Simulation summary

LDA predicts that monoclinic Mn₃CoIr₂Si₆ in C2/m (remark: doubtful: it includes the strain energy of another functional's geometry) has a formation energy referenced to the P4/mmm phases of MnCoSi₂ and MnIrSi₂ of 11.57 meV/atom.